θ-Al2O3 (C2/m), vacancy of O next to a vacancy of O, charge -1, spin 1/2, on the O site with 3 Al at a mean 1.83 Å and the O site with 3 Al at a mean 1.79 Å, about C1 symmetry, nucleus: Al with 3 O at 1.81 to 1.91 Å, 2.93 Å from the atom with the most spin by HSE06 (remark: the isotropic part lacks core polarization) => smallest-magnitude principal component of A(²⁷Al) 8.08 MHz, intermediate-magnitude principal value of the ²⁷Al hyperfine tensor 10.4 MHz, largest-magnitude principal component of A(²⁷Al) 57.4 MHz
germanium-I, S on a lattice site next to Si on a lattice site, at the measured lattice, charge +1, spin 1/2, about Cs symmetry, nucleus: Ge with 4 Ge at 2.44 to 2.45 Å, 6.09 Å from the atom with the most spin by DD-PBE0 on HSE06 geometries (remark: the isotropic part lacks core polarization) => isotropic ⁷³Ge hyperfine constant -12.1 MHz, anisotropic ⁷³Ge hyperfine coupling constant b (A∥ = a + 2b) -1.20 MHz
O₃* dissociation to O₂* and O* on Rh(211) with 1.7 preadsorbed methylcyclopentadienyl groups per nm², 1.78 nm² of surface per periodic cell by r2SCAN+rVV10//rev-vdW-DF2 (remark: the same calculation in rev-vdW-DF2 missed its lab check on clean surfaces' barriers; an adsorbed state may be short-lived; it may split as it lands; the layer has a lower arrangement that the search missed; no saddle was found on the path; the slab's lower magnetic state isn't used) => E_a along the proposed path (from the adsorbed reactant) 0.05 eV
perovskite KNbO3, (110) film at 0% biaxial strain, space group R3m, pseudocubic axes a ≤ b, single domain at 0 K and fixed strain by LDA (remark: the same calculation in r2SCAN+rVV10 missed its lab check; the cell is polar, so this may be a frozen ferroelectric's response; one mode may be slightly unstable) => out-of-plane differential permittivity averaged over fields from −1 to +1 MV/cm 70.9, through-thickness polarization induced by a 1 MV/cm field (polarity with the weaker response) 4.53 μC/cm2, volumetric energy storage density (ESD) at 1 MV/cm across the film thickness in the stiffer bias polarity 2.15 J/cm³
SiO2 on Si0.5Ge0.5(001) strained to Si, Si atom (bonded to 1 H at 1.48 Å, 2 O at 1.64 to 1.65 Å and 1 Si at 2.31 Å; bonded to the added H; 0.2 Å into the Si0.5Ge0.5 from the interface) at interstitial H (charge 0; spin moment 1 μB; 0.6 Å into the amorphous SiO2 from the interface) in a stack by PBEsol ΔSCF on HSE06 geometries (remark: atoms' shifts narrowly missed their lab check; one small model of the interface; the alloy is an ordered stand-in; the mean of any spin-split line; includes a wider rearrangement of the stack; the frozen core made Si's shifts 12% too large in test molecules) => Si 2p core-level shift relative to the same atom in the defect-free structure -0.25 eV
alpha-quartz silicon(IV) oxide (P3₂21), Hf-for-Si substitution next to a Li interstitial defect, charge 0, spin 1/2, about C2 symmetry, nucleus: O with 1 Si at 1.60 Å and 1 Hf at 1.94 Å, 1.94 Å from the atom with the most spin, mean of 2 alike by r2SCAN on HSE06 geometries (remark: this charge is never the stable one; in a test radical the isotropic part was over 25% off the all-electron value) => ¹⁷O Fermi contact term -8.76 MHz, ¹⁷O anisotropic HFCC A_aniso (A∥ = A_iso + 2A_aniso) -1.41 MHz
CH₃ on O/Ru(0001) at an O precoverage of 5.9 atoms/nm², 1.02 nm² of surface per periodic cell by rev-vdW-DF2 => net Bader charge of the adsorbate -0.22 e, work function shift upon adsorption -0.37 eV, wavenumber of the stiffest harmonic adsorbate mode 2973 cm⁻¹
free-standing (111) slab of monoclinic (P21/c) Hf₀.₅Zr₀.₅O₂ with 6 cation layers, Hf and Zr in alternate planes, bare, doped with 1 Ge for Hf per 49 Å² cell, dopants in the second cation layer by PBEsol on r2SCAN+rVV10 geometries (remark: the same calculation in r2SCAN+rVV10 missed its lab check) => segregation energy of germanium relative to the middle of the film, negative if favourable -0.396 eV per Ge
titanium-doped Hf₀.₂₅Zr₀.₇₅O₂ in the polar Pca2_1 phase, Ti on 6.25% of cation sites, cell and ions relaxed to zero stress, single Zr₂₃Hf₇Ti₂O₆₄ SQS cell by HSE06 => mean static dielectric constant at fixed strain 26.1, κ along the long axis a (static, fixed strain) 21.7, ε_22^S (static) 28.0, static dielectric constant along the polar c axis at fixed strain 28.6
one adsorbed Mn atom on a (111)-oriented Ni substrate compressed by 1.5% along both in-plane directions by RPBE (remark: the same calculation in r2SCAN+rVV10 missed its lab check on metal adatoms) => E_ads (vs. isolated atom, negative = bound) -2.912 eV
ruthenium monoaluminide (Pm3̄m), V substituting for Ru at the (110) antiphase boundary, 1/2[11̄1] translation, with the structure then moved off ideal parallel to the fault plane by r2SCAN (remark: not checked against measurements; the guest's magnetic state differs between sites) => E_seg at the site nearest the fault plane, negative for binding -0.173 eV
zinc-blende GaP (F-43m), Cd on Ga's site next to Mg on Ga's site, in its lowest form at each charge by r2SCAN (remark: the pair may not be bound; not checked against measurements) => charge-state -2 relaxation volume, Fermi level pinned to the valence band edge 16.5 Å3, V_rel (q = -2, E_F = CBM) 22.6 Å3, (dE_f/dε_∥)_min over orientations, (001) biaxial strain, tension positive, q = -2, E_F = E_VBM -111 meV/%, maximum dE_f/dε over defect orientations for biaxial tensile strain in the (001) plane, q = -2, E_F at the VBM -90 meV/%, strain derivative of the defect formation energy for uniaxial stress along [110] (tensile strain positive), charge state -2, E_F at the VBM, minimum over defect orientations -55 meV/%, formation energy change per unit tensile strain under [110] uniaxial stress, highest value over orientations, q = -2, E_F at the valence band maximum -39 meV/%
monoclinic zirconium(IV) oxide (P2₁/c), C-for-O substitution next to a Si-for-Zr substitution, charge +3, at a 3-fold site of O, C1 symmetry, local vibrational mode: the 2nd highest of 3, mainly a stretch of O-C by PBEsol at r2SCAN's lattice (remark: its lab check passed, but had no case like this) => wave number within the harmonic approximation 1096 cm⁻¹
tungsten silicide (I4/mmm), 0.2 at% W above stoichiometry by RPBE + transition-state theory with r2SCAN vibrations (remark: the same calculation in r2SCAN missed its lab check on diffusion in compounds; may not be converged with the cell's size; a lower path may exist) => Arrhenius activation energy of the basal-plane mass-transport diffusion coefficient of Si (not the tracer coefficient) at 300 °C 1.14 eV, common logarithm of the basal-plane net-transport diffusivity (not the tracer value) of silicon in cm²/s at 100 °C -18.0, common logarithm of the basal-plane net-transport diffusivity (not the tracer value) of silicon in cm²/s at 300 °C -12.6, common logarithm of the basal-plane net-transport diffusivity (not the tracer value) of silicon in cm²/s at 400 °C -11.1
clean GaSb(110) surface, reaction NH3(g) → NH2* + H* (dissociative adsorption; NH2 goes to the Ga atom and H to the Sb atom) at two bonded surface atoms (bare Ga and bare Sb), cell cross-section 1.58 nm² parallel to the surface by r2SCAN+rVV10 (remark: not checked against measurements) => adsorption energy of the reactant before it reacts (negative values mean binding) -1.22 eV, reaction energy from separated reactants to product 0.26 eV
third transition state in the aqueous cleavage of the Si-O bond of Si(CH3)F2-OSiH3 (a cluster model of a low-k organosilicate) by water (helped by H3PO4), 3 further explicit waters, etchant at 1 mol/L, associative path; at this point: Si-O breaks and H transfer by B3LYP-D4/C-PCM => d(Si–O) for the bond to the leaving group 1.849 angstrom, imaginary-mode frequency ν_i (magnitude) 196 cm⁻¹
C (Fd-3m), Al on C's site next to interstitial H, net spin 1 μB at charge -1 and 0 μB at charge -2 by r2SCAN + one-dimensional multiphonon theory with HSE06 coupling (remark: the pair isn't bound at some charges; such values missed their lab check badly, and real capture can be far faster) => σ_n(T = 300 K) for direct multiphonon capture of an electron at a defect of charge -1 1.4e-19 cm²
non-crystalline In-Zn oxide of metal composition In:Zn = 1:5, O atom (bonded to 2 In and 1 Zn at 1.92 to 2.14 Å), undefected host, quenched structure no. 6 by r2SCAN (remark: such values missed their lab check; a learned potential made the glass; the sign means little, as η is near 1) => nuclear quadrupole coupling constant C_Q of ¹⁷O 3.42 MHz, quadrupolar asymmetry 0.94
hafnium zirconate (Pc), Al-for-Zr substitution next to a F-for-O substitution, polar orthorhombic phase, Hf and Zr in alternate (001) planes, charge -1, spin 1/2, on the O site with 1 Hf and 2 Zr at a mean 2.11 Å, about C1 symmetry, nucleus: Hf with 7 O at 2.05 to 2.28 Å, 3.29 Å from the atom with the most spin by PBEsol on HSE06 geometries => spin density integrated over the atom's Voronoi cell 0.113 electrons
hexagonal boron nitride, C-for-B substitution next to a C-for-B substitution, at the measured lattice, charge +1, spin 1/2, about C2v symmetry, nucleus: C with 3 N at 1.39 Å, part of the defect and with the most spin, mean of 2 alike by r2SCAN on HSE06 geometries (remark: in a test radical the isotropic part was over 25% off the all-electron value) => A_iso(¹³C) 79.3 MHz, ¹³C anisotropic hyperfine parameter b (A∥ = a + 2b) 43.3 MHz
hydroxylated anatase TiO2(001), with 4.7 terminal OH per nm², surface Ti atom (bonded to 5 O, and to O of the adsorbate; 1.7 Å below the adsorbate-free surface's top heavy atom) beside intact adsorbed MoO2Cl2, coverage 0.78 per nm² by PBEsol ΔSCF on r2SCAN+rVV10 geometries (remark: its lab check passed, but had no case like this; the real surface's full reconstruction is left out; less sure for a transition metal in a compound) => XPS chemical shift of Ti 2p3/2 from the substrate component 0.16 eV
bulk SiGe (F-43m) in which 1.56% of the silicon sites are occupied by vanadium (impurity density 3.7×10²⁰ cm⁻³), ordered alloy supercell, periodic charge-neutral doping, pristine r2SCAN lattice constants, SOC not included by LAK on r2SCAN geometries (remark: not checked against measurements) => V character at the bottom of the conduction band 6.9 %, conduction band edge spin splitting (minority minus majority) 0.007 eV
Te-doped InGaZnO₄ (R3m, 11.1% of In sites substituted, 1.4×10²¹ cm⁻³), crystal with Ga and Zn in separate layers, periodic array of neutral dopants, at the undoped r2SCAN lattice, a competing form, site symmetry m by r2SCAN (remark: not checked against measurements) => energy relative to the preferred form with site symmetry m 0.02 eV, interatomic distance from Te averaged over its first nearest neighbors (1NN) 2.183 angstrom, length of the shortest bond to tellurium 2.061 angstrom, longest bond length around Te 2.322 angstrom, displacement of the Te atom from its ideal lattice site 0.12 angstrom
MgO₂Zn (Pmc2₁), Ru-for-Mg substitution, alloy with ordered site occupancies by DD-RSH-CAM => most positive stable charge 3 e, lowest stable charge state 0.00 e
amorphous In-Ga-Zn oxide (In:Ga:Zn = 1:3:6), O atom (bonded to 2 In and 2 Zn; 3.79 Å from the defect) at an O vacancy (charge +2; the missing O was bonded to 2 Ga and 1 Zn; nearest metals Ga at 1.8 Å, Zn at 1.9 Å, Ga at 2.7 Å, In at 3.1 Å and Zn at 3.1 Å) by r2SCAN (remark: such values missed their lab check; a learned potential made the glass) => nuclear quadrupole coupling constant C_Q of ¹⁷O 3.30 MHz, quadrupolar asymmetry 0.56
tantalum(IV) carbide (Fm3̄m), Na-for-Ta substitution by PBEsol on r2SCAN geometries (remark: not checked against measurements) => solution energy of Na relative to bulk Na and bulk Ta 3.47 eV
SiO₂-covered Ge(001), O atom (bonded to 1 P at 1.61 Å and 1 Si at 1.64 Å with an angle of 140°; bonded to the added P; 0.8 Å into the amorphous SiO2 from the interface) at a Ge dangling bond (backed by two Ge and one O) with P in place of the Ge (charge 0; 0.6 Å into the Ge from the interface) in a stack by r2SCAN ΔSCF on HSE06 geometries (remark: atoms' shifts narrowly missed their lab check; one small model of the interface) => O 1s core-level shift relative to the same atom in the defect-free structure 0.95 eV
short-circuited TiN(111)/Hf₀.₅Zr₀.₅O₂(001)/TiN(111) capacitor with a polar Pca2_1 film and Ti-terminated electrodes, 8 cation planes thick, ordered alloy, rock-salt TiN strained to fit the film, abrupt single-domain model, polarization counted from cubic fluorite, with W in place of all the outermost cations and 1 O added for each outermost cation at its top interface by PBEsol on r2SCAN+rVV10 geometries (remark: not checked against measurements; sensitive to spin) => change in mean electron barrier of both interfaces on polarization reversal (P_up − P_down) 0.36 eV
HfS₂ (P-3m1) with 4.17% of the Hf sites occupied by Nb (6.2×10²⁰ cm⁻³), bulk layered crystal, periodic array of neutral dopants, at the undoped r2SCAN+rVV10 lattice, site symmetry 2/m, no spin-orbit coupling by TASK on r2SCAN+rVV10 geometries (remark: not checked against measurements; another form is close in energy, and other methods may prefer it) => calculated average energy of the lowest in-gap majority-spin Nb d state, referenced to the valence band maximum 1.00 eV, calculated bottom of the lowest majority-spin Nb d level in the gap (above the valence band edge) 0.95 eV, calculated upper edge of the lowest majority-spin Nb d gap state, relative to the VBM 1.03 eV, occupation of the lowest majority-spin Nb d level in the band gap 100 %, share on Nb of the lowest majority-spin Nb d level in the gap 62 %
single Pd adatom on clean NiAl(110) by RPBE (remark: the same calculation in r2SCAN+rVV10 missed its lab check on metal adatoms) => E_ads (vs. isolated atom, negative = bound) -3.187 eV
reaction AlH3(N(CH3)3)* → AlH3* + N(CH3)3* on Al/Co-terminated CoAl(110) precovered with 14.3 Al per nm², 0.91 nm² of surface per periodic cell by r2SCAN+rVV10//rev-vdW-DF2 (remark: the same calculation in rev-vdW-DF2 missed its lab check on clean surfaces' barriers; the slab's lower magnetic state isn't used) => activation energy from the adsorbed reactant 0.87 eV, transition-state energy referenced to the vapour-phase reactant -0.99 eV
Ga dangling bond (backed by two As and one O) with added OH near the interface of Al2O3 on cation-terminated In0.5Ga0.5As(001), within In₀.₅Ga₀.₅As at 0.3 Å from interface 2, formed by Al₂O₃ and the lower In₀.₅Ga₀.₅As(001) surface ending in a cation plane by HISS (remark: one site in one model; the site was built around H, so may be tight; a lower structure may be missing; the passivant also bonds to other atoms; not checked against measurements) => ΔE of passivation with O₂ and H₂ molecular references at E_F = E_midgap(In₀.₅Ga₀.₅As), negative = exothermic -3.31 eV, energy of passivation by H₂O with release of 1/2 H₂ (exothermic if negative), Fermi level at mid-gap of In₀.₅Ga₀.₅As -0.55 eV